With LDA, we obtain for the La-Cu-Zn compound LaCu2Zn2 (I4/mmm, tetragonal) a D(E) averaged from about 0.2 eV below to about 0.2 eV above E_F of 0.679 states/eV per atom.

With PBEsol, we obtain for magnesium hexafluorotitanate (Fm-3m, cubic) an E_f of -3.51 eV/atom.